First-principles data

compound, symmetry, system, method, remark, result, experiment
Li2InSn, Fm-3m, on the lattice of Li2InPb, GGA-PBEsol, -, mean NN distance 2.965 Å; mean distance between the tin site and the 8 closest atoms 2.965 Å, -
In2Ga3AlAs6, P1, "+2.4% biaxial strain in the (001) plane, other dimensions held", r²SCAN, -, effective mass of electrons 0.04 m_0, -
PtPdVSi (platinum palladium vanadium silicide), "Pmc21, No. 26", -, LAK, -, density of states N(E) averaged over approximately EF ± 0.2 eV 0.440 states/eV per atom; spin polarisation near the Fermi level -4.75 %; maximum atom-resolved spin moment 1.979 μB, -
NaSc2NbO6, P4mm, -, r²SCAN, doubtful: it includes the strain energy of another functional's geometry, formation energy from the elements -3.1 eV atom⁻¹, -
intermetallic IrNi2Cu2Al5, "Cm, No. 8", -, GGA-PBE, -, cell volume per atom 14 Å3/atom, -
Ca2LaTaO6 (calcium lanthanum tantalum oxide), "I4/m, No. 87", -, GGA-PBE, doubtful, hole effective mass (harmonic mean over directions) 1.583 m_0, -
BaSrPb2O6, P4/mmm, -, SevenNet-l3i5 (machine-learned potential), -, formation energy from the elements -1.6 eV atom⁻¹, -
strontium zirconium trioxide, "R3m, No. 160", -, GGA-PBEsol, -, formation energy from the elements -3.3 eV atom⁻¹, "SrZrO3 (Pnma): formation enthalpy -422.6 kcal/mol, or -3.665 eV/atom (298 K)"
NiAgPt2, P4/mmm, on the lattice of NiAgCu2, rSCAN, -, total magnetic moment per atom 0.3 μB/atom, -
InAlAsN, "Pmm2, No. 25", -, PET-MAD-S 1.6 (machine-learned potential), doubtful: it relaxed to a cell whose proportions differ from the given one's by over 8%, lowest q = 0 optical phonon frequency ν_opt (minus sign if imaginary) 104.5 cm⁻¹, -
CdPb3O4 (cadmium lead oxide), -, "freestanding sheet, biaxial in-plane strain ε = +1.6%", rev-vdW-DF2, -, computed energy band gap 1.4 eV, -
silicon(IV) oxide, "P6222, No. 180", "under biaxial strain of +3% in the (0001) plane, other dimensions fixed", HSE06@PBE, -, computed energy band gap 7.1 eV, unstrained SiO2 (phase not stated): band gap 9.0 eV (indirect)
Li2TaPO6, "R-3, No. 148", -, r2SCANh, -, "computed direct gap Eg,dir 5.198 eV", -
intermetallic Ag3Ga3Sn2, "Pmm2, No. 25", -, PBE+SOC, doubtful, density of states N(E) averaged over approximately EF ± 0.2 eV 0.389 states/eV per atom, -
Si3C2Sn, I-4m2, -, GGA-PBE, -, formation energy from the elements 0.2 eV atom⁻¹, -
zirconium disulphide, "P-3m1, No. 164", "under biaxial strain of -1.5% in the (0001) plane, other dimensions fixed", LDA, -, hole effective mass (harmonic mean over directions) 0.528 m_0, -
rock-salt lithium chloride, "Fm-3m, No. 225", (110) in-plane biaxial strain of +4.5%, PBE+D4, -, strain energy 15.19 meV atom⁻¹; mean in-plane stress σ∥ (positive = tensile) 3.021 GPa, -
CaCdC2O6, "R-3, No. 148", -, PET-OMat-S (machine-learned potential), -, cell volume per atom 12 Å3/atom, -
tungsten dinitride, "P63/mmc, No. 194", -1.2% axial strain in the [0001] direction, GGA-PBE, -, "computed direct gap Eg,dir 1.598 eV", -
AgAu2VO4, C2/c, -, r²SCAN, -, maximum atom-resolved spin moment 0.000 μB, -
TaW3C2 (tantalum tungsten carbide), "P63/mmc, No. 194", 8 GPa, GGA-PBE, -, density of states N(E) averaged over approximately EF ± 0.4 eV 0.641 states/eV per atom, -
MgGe2O5, "Cmcm, No. 63", 5 GPa, BLYP, doubtful, hole effective mass (harmonic mean over directions) 2.207 m_0, -
ordered Zr0.25Ti0.75Si0.75Ge0.25, "Pm, No. 6", (010) in-plane biaxial strain of -1.5%, GGA-PBEsol, -, density of states N(E) averaged over approximately EF ± 0.2 eV 0.276 states/eV per atom; strain energy 6.236 meV atom⁻¹; mean in-plane stress σ∥ (positive = tensile) -4.422 GPa, -
WTa3O8 (tungsten tantalum oxide), "Pmmm, No. 47", at the lattice parameters of WV3O8, LAK, -, density of states N(E) averaged over approximately EF ± 0.4 eV 0.443 states/eV per atom, -